ωB97M-V/SMD//B3LYP-D4 run on Ge-Si bond oxidation in SiGe (modeled as a Ge(SiH3)2(OH)-SiH3 cluster) by peracetic acid (PAA) in aqueous solution, 3 further explicit waters, etchant at 1 mol/L, multistep oxidation (remark: this method missed its lab check; the vibrations don't confirm a saddle) finished: electronic energy of the first transition state relative to the separated reactants (Si-O forms) = 9.3 kJ/mol